First-principles data

* TaRuCo<sub>2</sub> intermetallic in I4/mmm, tetragonal: PET-OMat-S (machine-learned potential) Voigt–Reuss–Hill shear modulus 120.8 GPa, E<sub>Hill</sub> 308.6 GPa, elastic stiffness constant C<sub>11</sub> 348.9 GPa, elastic stiffness constant C<sub>12</sub> 204.7 GPa, elastic stiffness constant C<sub>13</sub> 162.5 GPa, elastic stiffness constant C<sub>33</sub> 331.6 GPa